Simulation summary

| compound | space group | method | volume per atom [Å³ per atom] |
|---|---|---|---|
| Y5AsSb4 | I4/mmm | r²SCAN+rVV10 | 28.6 |
| Co3CuAl2 | No. 99 | r²SCAN | 11.7 |
| Al3AsP2 | No. 9 | MACE-MPA-0 (machine-learned potential) | 21.5 |
| CuAgCdGeSTe3 | No. 1 | PBEsol | 27.1 |